DFT results

formula; space group; case; functional; remark; result
TiVSn2S8; P2/m, no. 10; -; rVV10; -; "density of states within about 0.4 eV of the Fermi energy 0.401 states/eV per atom; spin polarisation near the Fermi level 37.16 %; modulus of rigidity (Hill average) 21.40 GPa; E_Hill 54.78 GPa; largest atomic spin magnetic moment 0.770 Bohr magnetons; isotropic Poisson ratio (VRH) 0.280"
TaNb2Ge2; P4/mbm, no. 127; germanium-site aluminum, 1 in 12; PET-OMAD-S (machine-learned potential); -; ΔE_sub 0.37 eV
Rb2GeCl3Br; Fmm2; -; GAM; -; cell volume per atom 34.6 A^3/atom
B2 PdAl; Pm-3m; Cd substituting for Al, 1 in 16; DFT-r2SCAN; -; "lattice parameter along the a axis 3.065 Å; average distance from the impurity site to the 8 nearest atoms 2.760 Å; relative change in mean atomic volume 1.301 %"
Sc5SiTe4; I4/m; Al substituting for Si, 1 in 4; DFT-r2SCAN; -; density of states within about 0.4 eV of the Fermi energy 0.514 states/eV per atom
ordered WRu3Si0.5Ge1.5; I4mm, no. 107; -; DFT-PBEsol; -; cell volume per atom 13.6 A^3/atom
ordered In0.8Ga0.2As0.8Sb0.2(010) slab; Cm, no. 8; 6.5 Å film; DFT-PBEsol; -; CBM depth below vacuum 4.60 eV
Ta3W2; I4/mmm, no. 139; neutral tantalum antisite on the tungsten site, 25-atom cell; DFT-PBEsol; -; density of states within about 0.4 eV of the Fermi energy 0.926 states/eV per atom
HgZn5Te6; R3, no. 146; neutral zinc vacancy (site 1 of 3), 24-atom cell, from the pure elements; DFT-PBEsol; -; defect formation energy 2.17 eV
BaCoSeSO8; Cm, no. 8; -; DFT-PBEsol; -; magnetization M 0.25 μ_B/atom
IrCo3Ni; Cm, no. 8; -; r2SCAN+rVV10; -; magnetization M 1.40 μ_B/atom
Pb2Bi2AsPO10; P1, no. 1; -; DFT-PBEsol; -; "directionally averaged hole effective mass (harmonic mean) 2.509 m_e; modulus of rigidity (Hill average) 23.39 GPa; E_Hill 58.17 GPa; highest Gamma-point phonon wavenumber of the calculated cell 982.1 cm^-1; ΔE_mix vs. P-1 PbBiPO5 and P-1 PbBiAsO5 2.995 meV per atom; isotropic Poisson ratio (VRH) 0.243"
Bi2SeO6(110) slab; Ccce, no. 68; 8.0 Å film; SCAN+rVV10; doubtful: it includes the strain energy of another functional's geometry; surface energy σ 0.49 J m-2
InCrO3(001) slab; Pnma, no. 62; 7.7 Å film; LDA+U; not the ground state; largest atomic spin magnetic moment 2.844 Bohr magnetons
HfFe4Al; F-43m, no. 216; neutral hafnium antisite on the aluminum site, 24-atom cell; DFT-HSE06; -; "density of states within about 0.4 eV of the Fermi energy 0.472 states/eV per atom; spin polarisation near the Fermi level -36.11 %; total spin moment ms of the cell 33.57 Bohr magnetons; largest atomic spin magnetic moment 2.658 Bohr magnetons"
Y2ScGa2; P4/mbm, no. 127; yttrium-site gadolinium, 1 in 12; DFT-PBEsol; -; "density of states within about 0.4 eV of the Fermi energy 1.038 states/eV per atom; spin polarisation near the Fermi level -1.48 %; total spin moment ms of the cell 7.236 Bohr magnetons; largest atomic spin magnetic moment 7.038 Bohr magnetons"
ordered In0.25Ga0.75As; Pm-3m, no. 221; -; DFT-HSE06; -; heat of formation -0.03 eV atom⁻¹
Ga4AlN2P3; R3m, no. 160; -; DFT-PBEsol; -; softest optical mode frequency at q = 0 (negative if unstable) 59.40 cm^-1
Zn2PbMnO6; R3, no. 146; -; PBEsol+U; -; electron effective mass m* 1.12 m_e
TaIrAl2; P4/mmm, no. 123; aluminum-site zinc, 1 in 16; DFT-r2SCAN; -; density of states within about 0.4 eV of the Fermi energy 0.232 states/eV per atom
V2CSn MAX phase(11-20) slab; -; 7.7 Å film; r2SCAN+D3(BJ)-ATM+SOC; -; work function 4.09 eV
zirconium tungstate (ZrW2O8); Pmn21, no. 31; zirconium-site tantalum, 1 in 4; HLE16; -; "total spin moment ms of the cell 0.999 Bohr magnetons; largest atomic spin magnetic moment 0.527 Bohr magnetons"
ordered Sn0.1Ge0.3Si0.6; I-4m2, no. 119; neutral hydrogen interstitial, 30-atom cell, from the pure elements; DFT-r2SCAN; -; defect formation energy 1.64 eV
BaAu3Si(100) slab; I4mm, no. 107; 9.3 Å film; HSEsol+SOC; doubtful: it includes the strain energy of another functional's geometry; surface energy σ 0.84 J m-2